At the r²SCAN+rVV10 level, BiCu3SnS4 [P3m1] shows a density of 6.12 g/cm³, a decomposition energy (negative if stable) of 104 meV/atom, an atomisation energy per atom of 3.70 eV/atom and a D(EF) of 0.04 per eV per atom. At the r²SCAN level, MoRe4C3 [P-6m2] shows a density of 16.22 g/cm³, a decomposition energy (negative if stable) of 3 meV/atom, an atomisation energy per atom of 7.43 eV/atom and a D(EF) of 0.23 per eV per atom. At the r²SCAN level, A15 Nb3Ge (NSP calculation) shows a density of 8.56 g/cm³, an atomisation energy per atom of 6.13 eV/atom and a D(EF) of 1.603 per eV per atom. Experiment gives Nb3Ge (β-W type, Pm-3n) a density of 8.47 g/cm³ (X-ray density). At the r²SCAN level, YGa4N5 [Pmn21] shows a density of 5.96 g/cm³, a decomposition energy (negative if stable) of 83 meV/atom and an atomisation energy per atom of 4.77 eV/atom.